Simulation summary

* rock-salt lithium chloride (space group Fm3̄m, No. 225), at 1.5 GPa: GW (G0W0 from PBE) computed band gap 9.4 eV; vs expt.: LiCl (Fm-3m) at ambient pressure: band gap = 9.5 eV (approximate, exciton absorption not clearly separated, optical absorption)
* ZrS2, sheet, -1% biaxial strain in its plane: SevenNet-0+D3(BJ) (machine-learned potential) (remark: without LO-TO splitting) top optical phonon 322 cm-1
* trigonal Pb₃Ge₅ (space group P3m1, No. 156): r2SCAN volume 29 Å³/atom
* rhombohedral Y₃Sc₃InN₇ (space group R3m, No. 160), +3% uniaxial strain along [0001]: PET-OMat-S (machine-learned potential) energy relative to the unstrained cell 11.04 meV/atom, uniaxial stress, positive in tension 9.168 GPa
* orthorhombic ordered Hf₀.₅Zr₀.₅O₂ (space group Pmmn, No. 59), +2% uniaxial strain along [010]: PBE lattice constant a 3.680 Å, lattice constant b 3.565 Å, lattice constant c 10.48 Å, density 8.057 g/cm³, mean distance to the nearest neighbour 2.075 Å, shortest distance from Zr to its first shell of neighbours 2.066 Å
* tetragonal Mn₆ZnSnC₂ (space group P4/mmm, No. 123): MACE-MPA-0 (machine-learned potential) volume 12 Å³/atom
* monoclinic ordered Ta₀.₅Nb₀.₅WC₂ (space group P2/m, No. 10), -1% biaxial strain in the (100) plane: r2SCAN density of states within about 0.2 eV of the Fermi level 0.378 states/eV per atom, energy relative to the unstrained cell 4.150 meV/atom, mean in-plane stress, positive in tension -6.182 GPa
* tetragonal K₂TaSbO₆ (space group P4/mmm, No. 123): PET-MAD-S 1.6 (machine-learned potential) volume 13 Å³/atom